DFT results

Si2GeSn (space group I212121), neutral Si-on-Ge antisite, 32-atom cell, from the pure elements by PBEsol → formation energy E_f 0.10 eV
LaY14Zr (space group #123), neutral lanthanum-on-yttrium antisite (La_Y) (site 3 of 5), 32-atom cell, from the pure elements by HSE06 (remark: doubtful: it includes the strain energy of another functional's geometry) → formation energy E_f -0.04 eV